First-principles data

With DD-RSH-CAM, we obtain for K$_{2}$NiPbN$_{6}$O$_{12}$ [Fm-3] a theoretical maximum bandgap in the neighbourhood of the Fermi energy of 5.366 eV, a theoretical electronic gap between occupied and empty levels of 5.366 eV and a maximum site-projected spin moment of 1.820 Bohr magnetons.
With DFT (r2SCAN), we obtain for the point defect Si$_\text{C}$ in TiNbGaC [P-6m2] (dopant: Si, 12.5%) a DOS within ~0.4 eV of E$_{F}$ of 0.346 states/eV per atom.
Calculations on RbInBr$_{2}$ [C2/c] with MACE-MPA-0 (machine-learned potential) (remark: doubtful: it relaxed to a cell whose proportions differ from the given one's by over 8%) yield a mean atomic volume of 42.2 Å³ per atom.
With hybrid DFT (HSE06), we obtain for CoNi3Cu6 [C2] (remark: doubtful: it includes the strain energy of another functional's geometry) a formation enthalpy of 0.02 eV/atom.
Calculations on the point defect Mo$_\text{Co}$ in cubic Laves phase TiCo$_{2}$ (site fraction 1/16) with DFT (LDA) (remark: doubtful: it includes the strain energy of another functional's geometry) yield a substitution energy of 0.85 eV.
With hybrid DFT (HSE06), we obtain for Nb substituting for Ca in Ca2Al2O5 [Ima2] (1 in 8) a theoretical maximum bandgap in the neighbourhood of the Fermi energy of 2.860 eV, a theoretical electronic gap between occupied and empty levels of 1.998 eV and a total spin magnetic moment of the cell of 3 Bohr magnetons.
With DFT (PBEsol), we obtain for the (100) surface of TiPdAu [I4mm] (8.3 Å film) a work function Φ of 4.34 eV.
Calculations on a nanosheet of ScHf$_{3}$Te$_{8}$ [C2/m] (1L nanosheet) with r2SCAN+D3(BJ) (remark: doubtful) yield a work function Φ of 5.52 eV.